Computed values

## cubic perovskite KMgF3 (space group Pm-3m), +0.5% biaxial strain in the (110) plane
HSE06@PBE results
computed band gap: 9.1 eV

## 2H-stannic sulfide (space group P-3m1)
GW (G0W0@PBE) results
computed band gap: 2.1 eV
lab value: band gap 2.1 eV (berndtite)

## KLaMg2O4 (space group P4/mmm), biaxially strained by -3% in the (001) plane
GGA-PBEsol results
computed band gap: 0.9 eV

## lithium chloride (space group P63mc), biaxially strained by -0.8% in the (0001) plane
SCAN results
computed band gap: 6.7 eV
lab value: unstrained LiCl (Fm-3m): band gap 9.33 eV

## AgCoO2 (space group R-3m), on the lattice of NaCoO2
HSEsol results
remark: doubtful: the step to a band edge, which was taken from another method's bands, may not hold here
computed band gap: 2.7 eV

## Sn3S2Se4 (space group P3m1), -0.75% uniaxial strain along [1-100]
PBE+D3 results
computed band gap: 0.6 eV

## TaSnC2 (space group P63mc), at 5 GPa
optB88-vdW results
computed band gap: 0.0 eV

## Li2LuCl5 (space group I4/m), ε = -2.25% along [110], all other strain components zero
HSE06@PBE results
computed band gap: 6.3 eV

## Be2TaVGa2 (space group P-6m2)
GGA-PBE results
computed band gap: 0.0 eV

## PbHfO2S (space group P4/mmm), at 10 GPa
HSE06@PBE results
computed band gap: 1.8 eV

## monoclinic indium(II) selenide (space group C2/m), +3.6% (001) biaxial strain, out-of-plane dimension fixed
HSE06 hybrid DFT results
computed band gap: 0.9 eV
lab value: unstrained InSe (phase not stated): band gap 1.32 eV (0 K)

## WPt (space group P4/mmm), uniaxially strained by -1.5% along [110]
optB88-vdW results
computed band gap: 0.0 eV

## Cd4SSeTe2 (space group Pm)
GGA-PBE results
computed band gap: 0.2 eV

## MoNbS2Se2 (space group P-6m2)
GGA-PBE results
computed band gap: 0.0 eV

## BaPbNb2O6 (space group P4/mmm), at 10 GPa
TPSS results
computed band gap: 0.0 eV

## κ-Fe3AlC, biaxially strained by -0.75% in the (110) plane
GGA-PBEsol results
computed band gap: 0.0 eV